DFT results

[r2SCAN+rVV10] polar orthorhombic (Pca21) HfO2 with Ce on 12.5% of the cation sites, lattice-matched to the polar phase's (001) plane under 0% biaxial strain, own minimum-energy orientation, cation disorder from a single Hf28Ce4O64 SQS: mean Bader charge of Ce = 2.41 e, mean Bader charge of Hf = 2.73 e, mean Bader charge of O = -1.34 e